Computed values

DFT-PBE predicts that the point defect Ga_Pt (site 2 of 4) in monoclinic ordered PtNiGe0.75Si1.25 (Pm) (25% Ga-doped) has an average DOS within approximately ±0.4 eV of the Fermi level of 0.344 states/eV per atom.